First-principles data

We ran DFT (PBEsol) on a neutral tantalum vacancy defect in monoclinic InTaO4 (24-atom cell, from the pure elements) (remark: doubtful: it includes the strain energy of another functional's geometry) and found that its defect formation energy is 18.08 eV.